Calculated properties

At the mTASK level, Zr4Nb2Fe3Zn3 [C2/m] shows a DOS within ~0.4 eV of E_F of 0.643 states/eV per atom, a spin polarization ratio near the Fermi energy of 4.78 % and a largest local spin magnetic moment μ_spin of 2.509 μ_B.